* NiPtTe₁₀ (C2/m): DFT-PBEsol longitudinal sound speed in the polycrystalline material 3.089 km s⁻¹, aggregate shear-wave velocity V_S 1.715 km s⁻¹, θ_D from the mean sound velocity 188.2 K
* Y6Au4AlGa (I4/mmm): DFT-PBEsol longitudinal sound speed in the polycrystalline material 3.887 km s⁻¹, aggregate shear-wave velocity V_S 2.005 km s⁻¹, θ_D from the mean sound velocity 237.0 K
* Ir6Pt4NiPd (P-1): DFT-PBEsol longitudinal sound speed in the polycrystalline material 5.040 km s⁻¹, aggregate shear-wave velocity V_S 2.702 km s⁻¹, θ_D from the mean sound velocity 371.5 K
* InGa₃Al₈As₁₂ (Cm): PET-OMAD-S (machine-learned potential) longitudinal sound speed in the polycrystalline material 5.111 km s⁻¹, aggregate shear-wave velocity V_S 2.863 km s⁻¹, θ_D from the mean sound velocity 332.3 K
* ordered In₀.₄Al₀.₆P (C2): DFT (r2SCAN) longitudinal sound speed in the polycrystalline material 6.377 km s⁻¹, aggregate shear-wave velocity V_S 3.578 km s⁻¹, θ_D from the mean sound velocity 420.4 K
* VNbO4 (Pmma): DFT-PBEsol longitudinal sound speed in the polycrystalline material 6.799 km s⁻¹, aggregate shear-wave velocity V_S 2.872 km s⁻¹, θ_D from the mean sound velocity 371.9 K
* BaVAs₂O₈ (C2/m): DFT-PBEsol longitudinal sound speed in the polycrystalline material 4.943 km s⁻¹, aggregate shear-wave velocity V_S 2.946 km s⁻¹, θ_D from the mean sound velocity 400.4 K
* In₃Al₂GaSb₆ (P31m): MACE-MPA-0 (machine-learned potential) longitudinal sound speed in the polycrystalline material 3.791 km s⁻¹, aggregate shear-wave velocity V_S 2.039 km s⁻¹, θ_D from the mean sound velocity 211.5 K
* Rh2Ni3 (Immm): DFT-PBEsol longitudinal sound speed in the polycrystalline material 5.730 km s⁻¹, aggregate shear-wave velocity V_S 3.063 km s⁻¹, θ_D from the mean sound velocity 448.4 K
* MnIrCoSi (Imm2): DFT-PBEsol longitudinal sound speed in the polycrystalline material 5.691 km s⁻¹, aggregate shear-wave velocity V_S 2.754 km s⁻¹, θ_D from the mean sound velocity 400.9 K
* Ti2Co6B (Fm-3m): PET-OMat-S (machine-learned potential) longitudinal sound speed in the polycrystalline material 6.585 km s⁻¹, aggregate shear-wave velocity V_S 3.580 km s⁻¹, θ_D from the mean sound velocity 535.6 K
* AlGaGe₄Sb₂ (I4̄): DFT-PBEsol longitudinal sound speed in the polycrystalline material 4.464 km s⁻¹, aggregate shear-wave velocity V_S 2.566 km s⁻¹, θ_D from the mean sound velocity 286.1 K
* Mg3Cd5Si4 (P-43m): DFT-PBEsol longitudinal sound speed in the polycrystalline material 4.703 km s⁻¹, aggregate shear-wave velocity V_S 2.569 km s⁻¹, θ_D from the mean sound velocity 307.9 K
* VMn2As (Fm-3m): PET-OMat-S (machine-learned potential) longitudinal sound speed in the polycrystalline material 6.423 km s⁻¹, aggregate shear-wave velocity V_S 3.234 km s⁻¹, θ_D from the mean sound velocity 475.0 K
* Mg3HgTe4 (P-43m): DFT-PBEsol longitudinal sound speed in the polycrystalline material 3.329 km s⁻¹, aggregate shear-wave velocity V_S 1.576 km s⁻¹, θ_D from the mean sound velocity 163.5 K
* Rb₂TiBr₆ (Fm3̄m): DFT-PBEsol longitudinal sound speed in the polycrystalline material 2.341 km s⁻¹, aggregate shear-wave velocity V_S 1.285 km s⁻¹, θ_D from the mean sound velocity 135.4 K
* Li₃Hg₂In₃Se₆S₂ (P1): DFT-PBEsol longitudinal sound speed in the polycrystalline material 3.276 km s⁻¹, aggregate shear-wave velocity V_S 1.620 km s⁻¹, θ_D from the mean sound velocity 183.7 K
* Ba₄La₄Sb₃As (Amm2): DFT-PBEsol (remark: doubtful: it relaxed to a cell whose proportions differ from the given one's by over 8%) longitudinal sound speed in the polycrystalline material 3.039 km s⁻¹, aggregate shear-wave velocity V_S 1.601 km s⁻¹, θ_D from the mean sound velocity 162.3 K
* In₃Ga₂P₄Sb (Cm): DFT-PBEsol longitudinal sound speed in the polycrystalline material 4.802 km s⁻¹, aggregate shear-wave velocity V_S 2.681 km s⁻¹, θ_D from the mean sound velocity 304.9 K
* CaMgYZn (F4̄3m): SevenNet-l3i5 (machine-learned potential) longitudinal sound speed in the polycrystalline material 4.159 km s⁻¹, aggregate shear-wave velocity V_S 2.224 km s⁻¹, θ_D from the mean sound velocity 249.8 K
* BeZnCd₂SeTe₃ (Cm): HISS longitudinal sound speed in the polycrystalline material 3.804 km s⁻¹, aggregate shear-wave velocity V_S 1.999 km s⁻¹, θ_D from the mean sound velocity 218.4 K
* SnSi₂GeSe₈ (C2): DFT-PBEsol longitudinal sound speed in the polycrystalline material 2.753 km s⁻¹, aggregate shear-wave velocity V_S 1.604 km s⁻¹, θ_D from the mean sound velocity 176.1 K
* BaEu3H4Cl4 (I4mm): DFT (r2SCAN) longitudinal sound speed in the polycrystalline material 3.805 km s⁻¹, aggregate shear-wave velocity V_S 2.187 km s⁻¹, θ_D from the mean sound velocity 267.0 K
* Sr₂TiRuO₆ (Fm3̄m): SevenNet-0 (machine-learned potential) longitudinal sound speed in the polycrystalline material 6.689 km s⁻¹, aggregate shear-wave velocity V_S 3.566 km s⁻¹, θ_D from the mean sound velocity 512.3 K